{"formula": "clean (001)-oriented monoclinic HfO₂ surface", "case": "surface Hf atom (bonded to 5 O and H; 0.9 Å below the adsorbate-free surface's top heavy atom; one of 2 alike) beside reacted GeH4 (split into GeH3 (on O) and H (on Hf)), θ = 0.95 nm⁻²", "xc": "r2SCAN on r2SCAN+rVV10 geometries", "remark": "the surface is metastable, as it has a lower form; other products may be lower", "Hf Bader charge (ground state) [e]": 2.59, "QTAIM charge of Hf in the presence of the core hole, including the hole's charge [e]": 2.70, "range of initial-state Hf 4f7/2 core-level shifts among like atoms (max − min) [eV]": 0.18}